Computed values

GaN4Sc3 in Pm, No. 6 by HSE06 hybrid DFT => calculated band-gap energy 2.28 eV
As2In7P5 in R3m, No. 160, (0001) in-plane biaxial strain of +1% by SevenNet-0 (machine-learned potential) => cell volume per atom 27.6 Å³ per atom